DFT results

Task: estimate the rev-vdW-DF2 result for the band of the Hf-N stretch of N bonded to two C, Hf and Ru (mixed with the skeletal bend at N bonded to two C, Hf and Ru; one mode per cell) at the reacting site after the step Hf(NMe2)4 → Hf(NMe2)3* + NMe2* on Ru(0001) covered by a quarter monolayer of hcp-hollow O in a (2×2) structure (1.0 nm² per periodic cell) (remark: not checked against measurements; the product may have lower forms).
Answer: IR intensity per cell with the field normal to the surface 2.0 km/mol

Task: estimate the r2SCAN+rVV10 result for the band of the rock of NH2 bonded to Si (one mode per cell) at the reacting site after the step N-H* + SiMe3Cl → N-SiMe3* + HCl on NH2/NH-terminated β-Si3N4(0001) (6.0 NH2 nm⁻², 6.0 NH nm⁻²) (1.5 nm² per periodic cell) (remark: not checked against measurements; the product may have lower forms).
Answer: IR intensity per cell with the field normal to the surface 2.6 km/mol

Q: What does rev-vdW-DF2 give for the band of the bend of SiH bonded to three Si (2 modes per cell) at the reacting site after the step SiH2Cl2(g) → SiHCl2* + H* (at the two atoms of one dimer (bare Si and bare Si)) on clean Si(001)-(2×1) surface (2.4 nm² per periodic cell) (remark: not checked against measurements; the product may have lower forms)?
A: The IR intensity per cell with the field normal to the surface is 0.6 km/mol.

Q: What does r2SCAN+rVV10 give for the band of the Hf-N stretch of N bonded to two C and Hf (mixed with the skeletal bend at N bonded to two C and Hf; the lower in wavenumber of 2 such; one mode per cell) at the reacting site after the step O-H* + HfCp(NMe2)3 → O-Hf(C5H5)(NMe2)2* + HNMe2 on α-cristobalite SiO2(101) with 4.9 single silanols per nm² (1.6 nm² cell) (remark: not checked against measurements; the product may have lower forms)?
A: The IR intensity per cell with the field normal to the surface is 0.4 km/mol.

Q: What does DFT-PBEsol give for the band of the C-C stretch of C bonded to two C and two Mo (mixed with the bend of CH bonded to two C and two Mo; C-C stretch of CH bonded to two C and Mo; one mode per cell) at the reacting site after the step C5H5* → C5H4* + H* (earlier: Cp is adsorbed alone) on bare molybdenum (110) substrate (1.1 nm² per periodic cell) (remark: not checked against measurements; the product may have lower forms)?
A: The IR intensity per cell with the field normal to the surface is 0.0 km/mol.

Task: estimate the r2SCAN+rVV10 result for the band of the bend of OH bonded to two Al (the higher in wavenumber of 2 such; 2 modes per cell) at the reacting site before the step O-SiMe3* + TiCl4 → O-TiCl3* + SiMe3Cl (earlier: SiMe3(NMe2) binds at O-H and loses NMe2 as HNMe2) on hydroxylated α-Al2O3(0001) with a bridging OH density of 15.3 nm⁻² (1.4 nm² per periodic cell) (remark: not checked against measurements).
Answer: IR intensity per cell with the field normal to the surface 99 km/mol

Q: What does DFT-PBEsol give for the band of the antisymmetric deformation of CH3 bonded to N (mixed with the antisymmetric deformation of CH3 bonded to C; 2 modes per cell) at the reacting site after the step Ge-H* + Hf(NEtMe)4 → Ge-NEtMe* + HfH(NEtMe)3 on dimerized Ge(100) slab (2×1 reconstruction, one terminal H per dimer atom) (1.3 nm² per periodic cell) (remark: not checked against measurements; the product may have lower forms)?
A: The IR intensity per cell with the field normal to the surface is 3.4 km/mol.

Q: What does r2SCAN+rVV10 give for the band of the bend of OH bonded to Ga and In (the highest in wavenumber of 4 such; one mode per cell) at the reacting site before the step O-H* + O-AlCl2* → (O)2AlCl* + HCl (earlier: AlCl3 monomer binds at O-H and loses Cl as HCl) on a-InGaZnO4 surface at a coverage of 6.9 OH/nm² (1.2 nm² per periodic cell) (remark: not checked against measurements; one small patch, and a learned potential made the glass; other bonds also changed, which the equation doesn't show)?
A: The IR intensity per cell with the field normal to the surface is 5.8 km/mol.

Q: What does DFT-PBEsol give for the band of the antisymmetric C-H stretch of CH2 bonded to C and Ru (2 modes per cell) at the reacting site after the step Ru(dmbd)(CO)3 → Ru(dmbd)(CO)2* + CO* (dmbd = 2,3-dimethylbutadiene) on bare tungsten (110) substrate (1.1 nm² per periodic cell) (remark: not checked against measurements; the product may have lower forms)?
A: The IR intensity per cell with the field normal to the surface is 0.3 km/mol.

Q: What does rev-vdW-DF2 give for the band of the antisymmetric C-H stretch of CH3 bonded to Ga (4 modes per cell) at the reacting site after the step GaMe3 → GaMe2* + Me* on bare Ir(111) (1.0 nm² cell) (remark: not checked against measurements; the product may have lower forms)?
A: The IR intensity per cell with the field normal to the surface is 5.4 km/mol.

Task: estimate the rev-vdW-DF2 result for the band of the Hf-O stretch of OH bonded to two Hf (one mode per cell) at the reacting site before the step O-H* + O-HfCl3* → (O)2HfCl2* + HCl (earlier: HfCl4 binds at O-H and loses Cl as HCl) on a-HfO2 surface at a coverage of 6.7 OH/nm² (1.2 nm² per periodic cell) (remark: not checked against measurements; one small patch, and a learned potential made the glass; less sure, as it couples to atoms that were held).
Answer: IR intensity per cell with the field normal to the surface 3.2 km/mol